formula, functional, remark, n-type barrier height [eV], p-type barrier height [eV]
PtSb(10-10)/KH(100) interface, r²SCAN+rVV10 with HSE06 band edges, this method failed a lab check: a barrier's change between two metals on one substrate, 2.85, 1.65